Computed values

Task: estimate the PBEsol result for ZrVNi₂Ge₄ (space group No. 99).
Answer: formation energy per atom -0.46 eV atom⁻¹